Computed values

Neutral Ge_Fe (site 2 of 2) in MnFe6Ge (P-6m2) (periodic cell with 24 atoms) was studied in HSE06 hybrid DFT, where its density of states within about 0.4 eV of the Fermi energy equals 0.327 states/eV per atom, its spin polarization near the Fermi level equals -36.02 %, its total magnetic moment per cell equals 60.97 μ_B and its maximum spin magnetic moment on a single atom equals 4.017 μ_B. A neutral Co-on-Fe antisite (site 1 of 3) in Fe14CoPt (Pm-3m) (32-atom cell, from the pure elements) was studied in r²SCAN+rVV10 (remark: doubtful: it includes the strain energy of another functional's geometry), where its ΔEf equals -0.46 eV. Neutral V_Ni in HfPdNiAl (P6_3mc) (periodic cell with 32 atoms) was studied in HSE12s, where its density of states within about 0.4 eV of the Fermi energy equals 0.446 states/eV per atom. Hf substituting for Ta in TaNbW2 (P4/mmm) (1 in 8) was studied in HSE06 hybrid DFT, where its energy of substitution equals 0.99 eV. Within rSCAN, Bi_Ge in Sc2GeSe4 (I4_1/amd) (substitution level 1/4) (remark: doubtful: it includes the strain energy of another functional's geometry) is found to have an energy of substitution of 0.61 eV. Within PBEsol+SOC, Gd3YO6 (R-3) (remark: doubtful) is found to have a maximum spin magnetic moment on a single atom of 6.739 μ_B and a maximum absolute site-resolved orbital moment m_orb of 0.016 μ_B. Neutral V_Se in a sheet of Ta2MoS5Se (periodic cell with 36 atoms) was studied in rev-vdW-DF2 (remark: doubtful), where its vacuum work function equals 5.72 eV. Within DFT (PBEsol), Au_Cd in wurtzite-stannite copper cadmium germanium sulfide (substitution level 1/4) is found to have an energy of substitution of 1.51 eV.